r2SCAN+rVV10 gives a surface F atom (bonded to Hf, and to Hf of the adsorbate; 0.5 Å below the adsorbate-free surface's top heavy atom; one of 3 alike) beside reacted HfI4 (split into HfI3 (on F) and I (on Hf)) on fluorinated (-111) face of monoclinic-phase HfO2 carrying 18.3 fluorine atoms per square nanometer (adsorbed at an areal density of 0.76/nm²) (remark: the surface is metastable, as it has a lower form; other products may be lower) a bond distance R(F–Hf) of 2.02 angstrom and a surface–adsorbate F–Hf bond length of 2.25 angstrom.